DFT results

Within HSE06, CsSbSe₂ (P2₁/c) is found to have a computed least direct gap of 2.12 eV. La3MnRuS7 (P21) was studied in HSE06, where its computed least direct gap equals 0.66 eV. BaCdS2 (Pnma) was studied in HSE06, where its computed least direct gap equals 2.66 eV. Na2Mg3F8 (R-3m) was studied in HSE06, where its computed least direct gap equals 9.20 eV.